Simulation summary

| crystal | symmetry | case | functional | remark | result |
|---|---|---|---|---|---|
| 3C-SiC | F-43m, cubic | Nb(C) | G0W0 from r²SCAN + r²SCAN relaxation energies | less sure for a partly filled d or f shell; a charge may not be stable; not converged with the cell's size; not checked against measurements | (+2/+1) thermodynamic transition level above the valence band edge 0.89 eV |
| a vacancy of W in free-standing monolayer 2H-WS2 | - | - | dielectric-dependent range-separated hybrid r²SCAN | such values missed their lab check | (-1/-2) thermodynamic transition level above the valence band edge 2.61 eV; (-1/-2) thermodynamic transition level below the conduction band edge 0.32 eV; absolute (-1/-2) transition level (vacuum level = 0) -3.82 eV |
| an extra Zn atom in organosilicate glass (SiCOH) with one methyl group to three Si | - | mean over cells' lowest sites | r²SCAN | not checked against measurements; the glass is a bond-switching model | (+2/+1) thermodynamic transition level above the valence band edge 2.11 eV; (+1/0) thermodynamic transition level above the valence band edge 2.16 eV |
| freestanding 2H-phase WSe2 monolayer with one W atom replaced by Nb under 2% in-plane biaxial compression | - | - | r²SCAN+rVV10 | depends on the cell's size; a carrier spreads over the cell; such values missed their lab check | (0/-1) thermodynamic transition level above the valence band edge 0.45 eV; (0/-1) thermodynamic transition level below the conduction band edge 1.32 eV; absolute (0/-1) transition level (vacuum level = 0) -4.82 eV |
| beta-Si3N4 | - | Os(Si), total magnetic moment 1 μB for q = +1 and 0 μB for q = 0 | r²SCAN | this method missed its lab check | (+1/0) thermodynamic transition level above the valence band edge 1.08 eV; (+1/0) thermodynamic transition level below the conduction band edge 3.90 eV |
| wurtzite AlN | P63mc | Au on Al's site, in its lowest form at each charge | r²SCAN | not checked against measurements | (-1/-2) thermodynamic transition level above the valence band edge 2.32 eV; pressure coefficient of ε(-1/-2) − EV 8 meV/GPa; d[EC − ε(-1/-2)]/dP 34 meV/GPa |
| wurtzite CdSe | P63mc, hexagonal | Cr(i) | HSE | a lower state may be missing; spin-orbit coupling matters here, and is left out; less sure for a partly filled d or f shell; this method missed its lab check | (+2/+1) thermodynamic transition level above the valence band edge 0.87 eV; (+2/+1) thermodynamic transition level below the conduction band edge 0.72 eV |
| hexagonal GaN | - | Mo(Ga), most stable geometry for each charge state | HSE | not checked against measurements | (+2/+1) thermodynamic transition level above the valence band edge 1.25 eV; pressure coefficient of ε(+2/+1) − EV -5 meV/GPa; d[EC − ε(+2/+1)]/dP 43 meV/GPa |
| substitutional Ti–S vacancy complex, with Ti at the Mo site, in freestanding monolayer 2H-MoS2 | - | - | r²SCAN+rVV10 | such values missed their lab check | (+1/0) thermodynamic transition level above the valence band edge -0.19 eV; (+1/0) thermodynamic transition level below the conduction band edge 1.96 eV; absolute (+1/0) transition level (vacuum level = 0) -6.35 eV; (0/-1) thermodynamic transition level above the valence band edge 0.84 eV; (0/-1) thermodynamic transition level below the conduction band edge 0.93 eV; absolute (0/-1) transition level (vacuum level = 0) -5.32 eV |
| ScAl7N8 | Cm, monoclinic | Ge(Al), ordered-alloy cell, site 2a, N coordination number 4, mean interatomic distance to these N atoms 1.91 Å | HSE | a charge may not be stable; the host's gap may be too narrow; this method missed its lab check | (-1/-3) thermodynamic transition level above the valence band edge 5.31 eV; (-1/-3) thermodynamic transition level below the conduction band edge 0.07 eV |
| m-HfO2 | - | V(O)–F(O), O sites: CN = 3 to Hf, d_avg = 2.08 Å, and CN = 3 to Hf, d_avg = 2.08 Å, M = 0 μB (q = +3), 1 μB (q = +2) | HISS | the pair isn't bound at some charges; this method missed its lab check | (+3/+2) thermodynamic transition level above the valence band edge 4.09 eV; (+3/+2) thermodynamic transition level below the conduction band edge 2.48 eV |
| zinc-blende CdS | F-43m | C on Cd's site | DD-RSH-CAM | - | (+2/+1) thermodynamic transition level above the valence band edge 1.42 eV; (+2/+1) thermodynamic transition level below the conduction band edge 1.26 eV; (+1/0) thermodynamic transition level above the valence band edge 2.20 eV; (+1/0) thermodynamic transition level below the conduction band edge 0.48 eV |
| sapphire (Al2O3) | - | Rh(Al), total magnetic moment 1 μB for q = -3 and 0 μB for q = -4 | r²SCAN | one charge is never the lowest (negative U); an unsure charge correction; this method missed its lab check | (-3/-4) thermodynamic transition level above the valence band edge 6.51 eV; (-3/-4) thermodynamic transition level below the conduction band edge 0.65 eV |
| baddeleyite (ZrO2) | - | O(i)–H(i), most stable geometry for each charge state | r²SCAN | not checked against measurements | (+1/-1) thermodynamic transition level above the valence band edge 1.28 eV; pressure coefficient of ε(+1/-1) − EV 11 meV/GPa; d[EC − ε(+1/-1)]/dP -10 meV/GPa |
| In4AsP3 | P-43m, cubic | Al(i), chemically ordered alloy | G0W0 from r²SCAN + r²SCAN+rVV10 relaxation energies | a lower state may be missing; not converged with the cell's size; not checked against measurements | (+2/+1) thermodynamic transition level above the valence band edge 1.07 eV |
| fluorite CeO2 | - | As(i) | r²SCAN with HSE06 band edges + a polaron self-interaction correction | a lower state may be missing; r2SCAN misplaces the host's 4f levels; the host's gap may be too narrow | (+3/+2) thermodynamic transition level above the valence band edge 2.88 eV; (+3/+2) thermodynamic transition level below the conduction band edge 0.75 eV |
| α-quartz SiO2 | P3221, trigonal | Sb(Si) | DD-RSH-CAM | a charge may not be stable; the host's gap may be too wide; this method missed its lab check | (+1/0) thermodynamic transition level above the valence band edge 5.85 eV; (+1/0) thermodynamic transition level below the conduction band edge 5.07 eV; (0/-1) thermodynamic transition level above the valence band edge 6.00 eV; (0/-1) thermodynamic transition level below the conduction band edge 4.92 eV |
| Ge on In's site beside a vacancy of Se in free-standing monolayer InSe | - | - | HSE | such values missed their lab check | (+1/0) thermodynamic transition level above the valence band edge 1.07 eV; (+1/0) thermodynamic transition level below the conduction band edge 1.19 eV; absolute (+1/0) transition level (vacuum level = 0) -5.36 eV; (0/-1) thermodynamic transition level above the valence band edge 1.56 eV; (0/-1) thermodynamic transition level below the conduction band edge 0.71 eV; absolute (0/-1) transition level (vacuum level = 0) -4.87 eV |
| Ge vacancy in free-standing puckered monolayer GeSe | - | - | r²SCAN+rVV10 with spin–orbit coupling | one charge is never the lowest in HSE06 (negative U); an unsure charge correction; such values missed their lab check | (-1/-2) thermodynamic transition level above the valence band edge 1.12 eV; (-1/-2) thermodynamic transition level below the conduction band edge 0.45 eV; absolute (-1/-2) transition level (vacuum level = 0) -3.85 eV |
| GeSi3 | P-4m2, tetragonal | N(Ge), chemically ordered alloy | HSE | this method missed its lab check | (+1/0) thermodynamic transition level above the valence band edge 0.30 eV; (+1/0) thermodynamic transition level below the conduction band edge 0.62 eV; (0/-1) thermodynamic transition level above the valence band edge 0.78 eV; (0/-1) thermodynamic transition level below the conduction band edge 0.14 eV |
| interstitial O in amorphous In-Ga-Zn oxide (In:Ga:Zn = 1:1:2) | - | at a site where it rests at charge 0 as a peroxide ion, with O bonded to Zn at 2.01 Å, In at 2.17 Å, and O bonded to Zn at 1.97 Å, In at 2.29 Å | HSE | a learned potential made the glass; not checked against measurements, and a related check on crystals missed; one site in one model; includes a lasting rearrangement of the glass | (0/-2) thermodynamic transition level above the valence band edge 1.59 eV |
| β-Ga2O3 | C2/m, monoclinic | Pt(i) | r²SCAN with HSE06 band edges | a lower state may be missing; spin-orbit coupling matters here, and is left out; less sure for a partly filled d or f shell; an unsure finite-size correction; the host's gap may be too narrow | (+4/+2) thermodynamic transition level above the valence band edge 1.69 eV; (+4/+2) thermodynamic transition level below the conduction band edge 2.51 eV |
| HfZrO4 | Pc, monoclinic | Ga(Hf), total magnetic moment 1 μB for q = -2 and 0 μB for q = -3 | DD-r²SCAN | one charge is never the lowest (negative U); the same atoms are lower as another defect | (-2/-3) thermodynamic transition level above the valence band edge 5.68 eV; (-2/-3) thermodynamic transition level below the conduction band edge 0.65 eV |
| MgO | Fm-3m | B on Mg's site next to interstitial H, in its lowest form at each charge | HSE | not checked against measurements | (+2/0) thermodynamic transition level above the valence band edge 3.32 eV; pressure coefficient of ε(+2/0) − EV -8 meV/GPa; d[EC − ε(+2/0)]/dP 72 meV/GPa |
| CuAu-ordered GaAlAs2 | P-4m2 | Te on As's site, an ordered alloy | r²SCAN with HSE06 band edges + a hydrogenic model with r²SCAN's band mass | not converged with the cell's size; this method missed its lab check | (+1/0) thermodynamic transition level above the valence band edge 1.83 eV; (+1/0) thermodynamic transition level below the conduction band edge 0.02 eV |
| excess Cu atom in non-crystalline GeSe2 | - | ground-state site in each structural model, averaged over models | HSE06 on r²SCAN geometries | not checked against measurements; a learned potential made the glass; the guest binds to a flaw of the glass in some cells; a charge between them is left out, as it didn't stay on the guest | (+1/-1) thermodynamic transition level above the valence band edge 0.87 eV |
| FeSi-type RuSi | P213, cubic | H(i) | HSE | an unsure finite-size correction; spin-orbit coupling matters here, and is left out; a less sure level; this method missed its lab check | (+1/0) thermodynamic transition level above the valence band edge 0.53 eV; (+1/0) thermodynamic transition level below the conduction band edge 0.22 eV |
| hexagonal BN | - | C(i) | DD-RSH-CAM | a lower state may be missing; this method missed its lab check | (+2/+1) thermodynamic transition level above the valence band edge 2.18 eV; (+2/+1) thermodynamic transition level below the conduction band edge 4.55 eV; (+1/0) thermodynamic transition level above the valence band edge 2.45 eV; (+1/0) thermodynamic transition level below the conduction band edge 4.28 eV; (0/-1) thermodynamic transition level above the valence band edge 2.90 eV; (0/-1) thermodynamic transition level below the conduction band edge 3.83 eV |
| O_Sn in free-standing monolayer SnO | - | - | r²SCAN+rVV10 with spin–orbit coupling | the same atoms are lower as another defect; such values missed their lab check | (+1/0) thermodynamic transition level above the valence band edge -0.07 eV; (+1/0) thermodynamic transition level below the conduction band edge 3.47 eV; absolute (+1/0) transition level (vacuum level = 0) -5.93 eV; (0/-1) thermodynamic transition level above the valence band edge 1.10 eV; (0/-1) thermodynamic transition level below the conduction band edge 2.31 eV; absolute (0/-1) transition level (vacuum level = 0) -4.76 eV |
| B-Nb2O5 | C2/c | Ru on Nb's site | DD-RSH-CAM | less sure for a partly filled d or f shell | (0/-1) thermodynamic transition level above the valence band edge 2.78 eV; (0/-1) thermodynamic transition level below the conduction band edge 2.19 eV; (-1/-2) thermodynamic transition level above the valence band edge 3.36 eV; (-1/-2) thermodynamic transition level below the conduction band edge 1.60 eV; (-2/-3) thermodynamic transition level above the valence band edge 4.21 eV; (-2/-3) thermodynamic transition level below the conduction band edge 0.76 eV |
| diamond cubic Si | Fd-3m, cubic | Y(i), most stable geometry for each charge state | DD-r²SCAN | the spin is unsure | (+2/+1) thermodynamic transition level above the valence band edge 0.54 eV; pressure coefficient of ε(+2/+1) − EV -15 meV/GPa; d[EC − ε(+2/+1)]/dP -2 meV/GPa |
| cubic diamond (C) | - | S(C), most stable geometry for each charge state | HSE | - | (+1/0) thermodynamic transition level above the valence band edge 3.73 eV; pressure coefficient of ε(+1/0) − EV 2 meV/GPa; d[EC − ε(+1/0)]/dP 4 meV/GPa |